Relaxed structures from a DFT study of BH2I adsorbed on Mo(111)

They can include metastable forms and reference structures, such as a clean host or a free molecule. Learned potentials proposed many of the starting structures, and made any amorphous part.

A slab (BH2IMo84), relaxed in rev-vdW-DF2 with the first 42 atoms held:
88
Lattice="11.7814 0 0 -5.8907 10.203 0 0 0 27.5" pbc="T T F"
Mo 9.257 0.486 6
Mo 1.683 1.943 6
Mo 5.891 3.401 6
Mo -1.683 4.859 6
Mo 2.525 6.316 6
Mo 6.732 7.774 6
Mo -0.841 9.231 6
Mo 6.732 0.972 6.909
Mo -0.841 2.429 6.909
Mo 3.366 3.887 6.909
Mo 7.574 5.344 6.909
Mo 0 6.802 6.909
Mo 4.208 8.26 6.909
Mo -3.366 9.717 6.909
Mo 0 0 7.818
Mo 4.208 1.458 7.818
Mo 8.415 2.915 7.818
Mo 0.842 4.373 7.818
Mo 5.049 5.83 7.818
Mo -2.525 7.288 7.818
Mo 1.683 8.745 7.818
Mo 9.257 0.486 8.727
Mo 1.683 1.943 8.727
Mo 5.891 3.401 8.727
Mo -1.683 4.859 8.727
Mo 2.525 6.316 8.727
Mo 6.732 7.774 8.727
Mo -0.841 9.231 8.727
Mo 6.732 0.972 9.636
Mo -0.841 2.429 9.636
Mo 3.366 3.887 9.636
Mo 7.574 5.344 9.636
Mo 0 6.802 9.636
Mo 4.208 8.26 9.636
Mo -3.366 9.717 9.636
Mo 0 0 10.545
Mo 4.208 1.458 10.545
Mo 8.415 2.915 10.545
Mo 0.842 4.373 10.545
Mo 5.049 5.83 10.545
Mo -2.525 7.288 10.545
Mo 1.683 8.745 10.545
Mo 9.26 0.489 11.462
Mo 1.683 1.942 11.474
Mo 5.885 3.401 11.467
Mo -1.681 4.864 11.451
Mo 2.524 6.313 11.466
Mo 6.739 7.772 11.469
Mo -0.844 9.231 11.465
Mo 4.209 8.25 12.341
Mo 6.724 0.961 12.392
Mo -0.837 2.428 12.397
Mo 3.367 3.882 12.404
Mo 7.571 5.34 12.398
Mo 0.001 6.802 12.383
Mo -3.377 9.718 12.406
Mo 4.197 1.451 13.305
Mo 8.405 2.914 13.294
Mo 0.827 4.382 13.299
Mo 5.047 5.832 13.306
Mo -2.508 7.287 13.299
Mo 1.689 8.748 13.294
Mo 5.88 10.196 13.306
Mo 9.247 0.478 14.208
Mo -1.697 4.853 14.207
Mo 2.53 6.295 14.239
Mo 1.664 1.948 14.286
Mo 5.872 3.407 14.276
Mo 6.746 7.777 14.251
Mo -0.862 9.227 14.269
Mo 6.733 0.953 15.021
Mo -0.857 2.38 15.039
Mo 3.355 3.883 15.039
Mo 7.535 5.344 15.042
Mo 0.058 6.866 15.035
Mo 4.203 8.244 15.003
Mo -3.402 9.718 15.044
Mo 8.386 2.896 15.733
Mo 11.754 0.004 15.807
Mo 4.199 1.455 15.75
Mo 0.768 4.388 15.804
Mo 5.053 5.811 15.784
Mo -2.506 7.227 15.803
Mo 1.69 8.779 15.804
B -1.221 5.404 16.418
H -0.535 4.692 17.239
H -2.027 5.979 17.238
I 4.062 8.61 17.749

A slab (BH2IMo84), relaxed in rev-vdW-DF2 with the first 42 atoms held:
88
Lattice="11.7814 0 0 -5.8907 10.203 0 0 0 27.5" pbc="T T F"
Mo 9.257 0.486 6
Mo 1.683 1.943 6
Mo 5.891 3.401 6
Mo -1.683 4.859 6
Mo 2.525 6.316 6
Mo 6.732 7.774 6
Mo -0.841 9.231 6
Mo 6.732 0.972 6.909
Mo -0.841 2.429 6.909
Mo 3.366 3.887 6.909
Mo 7.574 5.344 6.909
Mo 0 6.802 6.909
Mo 4.208 8.26 6.909
Mo -3.366 9.717 6.909
Mo 0 0 7.818
Mo 4.208 1.458 7.818
Mo 8.415 2.915 7.818
Mo 0.842 4.373 7.818
Mo 5.049 5.83 7.818
Mo -2.525 7.288 7.818
Mo 1.683 8.745 7.818
Mo 9.257 0.486 8.727
Mo 1.683 1.943 8.727
Mo 5.891 3.401 8.727
Mo -1.683 4.859 8.727
Mo 2.525 6.316 8.727
Mo 6.732 7.774 8.727
Mo -0.841 9.231 8.727
Mo 6.732 0.972 9.636
Mo -0.841 2.429 9.636
Mo 3.366 3.887 9.636
Mo 7.574 5.344 9.636
Mo 0 6.802 9.636
Mo 4.208 8.26 9.636
Mo -3.366 9.717 9.636
Mo 0 0 10.545
Mo 4.208 1.458 10.545
Mo 8.415 2.915 10.545
Mo 0.842 4.373 10.545
Mo 5.049 5.83 10.545
Mo -2.525 7.288 10.545
Mo 1.683 8.745 10.545
Mo 9.26 0.486 11.469
Mo 1.681 1.938 11.467
Mo 5.89 3.397 11.45
Mo -1.688 4.859 11.465
Mo 2.525 6.318 11.46
Mo 6.735 7.773 11.472
Mo -0.846 9.236 11.471
Mo 6.727 0.972 12.404
Mo -0.837 2.424 12.402
Mo 3.37 3.877 12.37
Mo 7.573 5.341 12.405
Mo -0.011 6.802 12.391
Mo 4.212 8.265 12.393
Mo -3.365 9.709 12.41
Mo 4.201 1.474 13.298
Mo 8.419 2.91 13.306
Mo 0.833 4.366 13.279
Mo 5.043 5.817 13.28
Mo -2.527 7.278 13.313
Mo 1.676 8.761 13.285
Mo 5.884 10.194 13.313
Mo 2.528 6.332 14.144
Mo 5.908 3.417 14.21
Mo 9.235 0.477 14.275
Mo 1.675 1.926 14.27
Mo -1.662 4.847 14.269
Mo 6.719 7.747 14.281
Mo -0.847 9.251 14.283
Mo -0.835 2.424 15.039
Mo 3.301 3.891 15.013
Mo -0.004 6.806 15.019
Mo 4.211 8.261 15.033
Mo -3.368 9.707 15.033
Mo 6.737 0.956 15.055
Mo 7.587 5.349 15.05
Mo 8.431 2.913 15.749
Mo 4.237 1.504 15.811
Mo 0.865 4.406 15.78
Mo 4.997 5.762 15.828
Mo -2.534 7.291 15.766
Mo 1.68 8.706 15.771
Mo 5.881 10.201 15.759
B 5.22 3.518 16.409
H 5.049 2.557 17.247
H 5.449 4.48 17.238
I 2.495 6.382 17.466

A slab (BH2IMo84), relaxed in rev-vdW-DF2 with the first 42 atoms held:
88
Lattice="11.7814 0 0 -5.8907 10.203 0 0 0 27.5" pbc="T T F"
Mo 9.257 0.486 6
Mo 1.683 1.943 6
Mo 5.891 3.401 6
Mo -1.683 4.859 6
Mo 2.525 6.316 6
Mo 6.732 7.774 6
Mo -0.841 9.231 6
Mo 6.732 0.972 6.909
Mo -0.841 2.429 6.909
Mo 3.366 3.887 6.909
Mo 7.574 5.344 6.909
Mo 0 6.802 6.909
Mo 4.208 8.26 6.909
Mo -3.366 9.717 6.909
Mo 0 0 7.818
Mo 4.208 1.458 7.818
Mo 8.415 2.915 7.818
Mo 0.842 4.373 7.818
Mo 5.049 5.83 7.818
Mo -2.525 7.288 7.818
Mo 1.683 8.745 7.818
Mo 9.257 0.486 8.727
Mo 1.683 1.943 8.727
Mo 5.891 3.401 8.727
Mo -1.683 4.859 8.727
Mo 2.525 6.316 8.727
Mo 6.732 7.774 8.727
Mo -0.841 9.231 8.727
Mo 6.732 0.972 9.636
Mo -0.841 2.429 9.636
Mo 3.366 3.887 9.636
Mo 7.574 5.344 9.636
Mo 0 6.802 9.636
Mo 4.208 8.26 9.636
Mo -3.366 9.717 9.636
Mo 0 0 10.545
Mo 4.208 1.458 10.545
Mo 8.415 2.915 10.545
Mo 0.842 4.373 10.545
Mo 5.049 5.83 10.545
Mo -2.525 7.288 10.545
Mo 1.683 8.745 10.545
Mo 9.257 0.481 11.467
Mo 1.69 1.942 11.469
Mo 5.885 3.401 11.469
Mo -1.682 4.862 11.457
Mo 2.527 6.32 11.47
Mo 6.729 7.772 11.452
Mo -0.84 9.232 11.471
Mo 6.73 0.966 12.406
Mo -0.84 2.422 12.389
Mo 3.367 3.885 12.407
Mo 7.565 5.343 12.37
Mo 0.011 6.809 12.391
Mo 4.206 8.255 12.403
Mo -3.37 9.712 12.407
Mo -0.005 0.014 13.304
Mo 4.198 1.45 13.312
Mo 8.411 2.909 13.278
Mo 0.849 4.375 13.284
Mo 5.06 5.822 13.302
Mo -2.539 7.282 13.279
Mo 1.675 8.742 13.314
Mo -1.669 4.875 14.142
Mo 6.733 7.793 14.21
Mo 9.23 0.494 14.274
Mo 1.686 1.968 14.277
Mo 5.882 3.388 14.269
Mo 2.541 6.293 14.281
Mo -0.875 9.201 14.277
Mo 6.723 0.976 15.038
Mo -0.845 2.433 15.018
Mo 7.58 5.283 15.014
Mo 0.003 6.807 15.031
Mo 4.182 8.272 15.037
Mo 3.363 3.886 15.051
Mo -3.37 9.732 15.053
Mo 11.759 0.018 15.743
Mo 4.21 1.446 15.765
Mo 8.449 2.95 15.78
Mo 0.804 4.392 15.771
Mo 5.077 5.876 15.815
Mo -2.591 7.238 15.83
Mo 1.67 8.75 15.765
B 6.941 7.112 16.412
H -3.922 7.489 17.237
H 6.008 6.831 17.25
I -1.611 4.858 17.463

A slab (BH2IMo84), relaxed in rev-vdW-DF2 with the first 42 atoms held:
88
Lattice="11.7814 0 0 -5.8907 10.203 0 0 0 27.5" pbc="T T F"
Mo 9.257 0.486 6
Mo 1.683 1.943 6
Mo 5.891 3.401 6
Mo -1.683 4.859 6
Mo 2.525 6.316 6
Mo 6.732 7.774 6
Mo -0.841 9.231 6
Mo 6.732 0.972 6.909
Mo -0.841 2.429 6.909
Mo 3.366 3.887 6.909
Mo 7.574 5.344 6.909
Mo 0 6.802 6.909
Mo 4.208 8.26 6.909
Mo -3.366 9.717 6.909
Mo 0 0 7.818
Mo 4.208 1.458 7.818
Mo 8.415 2.915 7.818
Mo 0.842 4.373 7.818
Mo 5.049 5.83 7.818
Mo -2.525 7.288 7.818
Mo 1.683 8.745 7.818
Mo 9.257 0.486 8.727
Mo 1.683 1.943 8.727
Mo 5.891 3.401 8.727
Mo -1.683 4.859 8.727
Mo 2.525 6.316 8.727
Mo 6.732 7.774 8.727
Mo -0.841 9.231 8.727
Mo 6.732 0.972 9.636
Mo -0.841 2.429 9.636
Mo 3.366 3.887 9.636
Mo 7.574 5.344 9.636
Mo 0 6.802 9.636
Mo 4.208 8.26 9.636
Mo -3.366 9.717 9.636
Mo 0 0 10.545
Mo 4.208 1.458 10.545
Mo 8.415 2.915 10.545
Mo 0.842 4.373 10.545
Mo 5.049 5.83 10.545
Mo -2.525 7.288 10.545
Mo 1.683 8.745 10.545
Mo 9.258 0.486 11.471
Mo 1.683 1.939 11.467
Mo 5.898 3.399 11.469
Mo -1.688 4.858 11.469
Mo 2.525 6.32 11.457
Mo 6.735 7.778 11.471
Mo -0.845 9.23 11.452
Mo 6.728 0.966 12.407
Mo -0.844 2.424 12.406
Mo 3.367 3.879 12.388
Mo 7.575 5.342 12.407
Mo -0.008 6.801 12.37
Mo 4.218 8.267 12.391
Mo -3.368 9.713 12.404
Mo 4.202 1.472 13.303
Mo 8.406 2.908 13.312
Mo 0.838 4.366 13.279
Mo 5.057 5.833 13.284
Mo -2.513 7.28 13.302
Mo 1.669 8.74 13.279
Mo 5.882 10.199 13.314
Mo 2.538 6.332 14.142
Mo -0.841 9.251 14.211
Mo 9.223 0.456 14.278
Mo 1.657 1.951 14.274
Mo 5.894 3.426 14.278
Mo -1.692 4.846 14.269
Mo 6.749 7.751 14.282
Mo -0.851 2.434 15.037
Mo 3.362 3.892 15.017
Mo 0.006 6.74 15.013
Mo 4.21 8.265 15.031
Mo -3.391 9.73 15.039
Mo 6.727 0.988 15.054
Mo 7.571 5.343 15.051
Mo 4.185 1.477 15.742
Mo 11.768 0.006 15.765
Mo 8.417 2.903 15.765
Mo 0.876 4.408 15.78
Mo 5.012 5.848 15.77
Mo -2.497 7.333 15.814
Mo 1.616 8.696 15.831
B -0.631 8.571 16.412
H -1.563 8.283 17.249
H 0.286 8.934 17.242
I 2.602 6.328 17.461

A slab (BH2IMo84), relaxed in rev-vdW-DF2 with the first 42 atoms held:
88
Lattice="11.7814 0 0 -5.8907 10.203 0 0 0 27.5" pbc="T T F"
Mo 9.257 0.486 6
Mo 1.683 1.943 6
Mo 5.891 3.401 6
Mo -1.683 4.859 6
Mo 2.525 6.316 6
Mo 6.732 7.774 6
Mo -0.841 9.231 6
Mo 6.732 0.972 6.909
Mo -0.841 2.429 6.909
Mo 3.366 3.887 6.909
Mo 7.574 5.344 6.909
Mo 0 6.802 6.909
Mo 4.208 8.26 6.909
Mo -3.366 9.717 6.909
Mo 0 0 7.818
Mo 4.208 1.458 7.818
Mo 8.415 2.915 7.818
Mo 0.842 4.373 7.818
Mo 5.049 5.83 7.818
Mo -2.525 7.288 7.818
Mo 1.683 8.745 7.818
Mo 9.257 0.486 8.727
Mo 1.683 1.943 8.727
Mo 5.891 3.401 8.727
Mo -1.683 4.859 8.727
Mo 2.525 6.316 8.727
Mo 6.732 7.774 8.727
Mo -0.841 9.231 8.727
Mo 6.732 0.972 9.636
Mo -0.841 2.429 9.636
Mo 3.366 3.887 9.636
Mo 7.574 5.344 9.636
Mo 0 6.802 9.636
Mo 4.208 8.26 9.636
Mo -3.366 9.717 9.636
Mo 0 0 10.545
Mo 4.208 1.458 10.545
Mo 8.415 2.915 10.545
Mo 0.842 4.373 10.545
Mo 5.049 5.83 10.545
Mo -2.525 7.288 10.545
Mo 1.683 8.745 10.545
Mo 9.258 0.488 11.465
Mo 1.683 1.944 11.466
Mo 5.891 3.401 11.465
Mo -1.682 4.86 11.465
Mo 2.526 6.315 11.467
Mo 6.732 7.774 11.467
Mo -0.845 9.233 11.463
Mo 6.73 0.967 12.396
Mo -0.844 2.425 12.402
Mo 3.364 3.881 12.402
Mo 7.573 5.34 12.401
Mo 0 6.801 12.402
Mo 4.203 8.255 12.408
Mo -3.369 9.713 12.4
Mo 4.203 1.458 13.288
Mo 8.407 2.913 13.287
Mo 0.833 4.373 13.289
Mo 5.046 5.829 13.288
Mo -2.526 7.288 13.289
Mo 1.674 8.747 13.263
Mo 5.884 10.2 13.29
Mo 9.243 0.479 14.29
Mo 1.675 1.942 14.3
Mo 5.88 3.403 14.302
Mo -1.692 4.859 14.299
Mo 2.515 6.32 14.276
Mo 6.729 7.773 14.297
Mo -0.842 9.233 14.29
Mo 6.727 0.962 15.024
Mo -0.854 2.421 15.021
Mo 3.355 3.892 15.025
Mo 7.57 5.342 15.023
Mo 0 6.805 15.03
Mo 4.196 8.255 15.029
Mo -3.368 9.714 15.021
Mo 11.778 -0.001 15.738
Mo 4.197 1.456 15.74
Mo 8.405 2.912 15.739
Mo 0.826 4.36 15.737
Mo 5.054 5.822 15.74
Mo -2.53 7.287 15.739
Mo 1.642 8.767 15.783
I 2.498 7.582 18.287
H 1.905 10.085 19.585
B 2.354 9.019 19.868
H 2.763 8.658 20.927
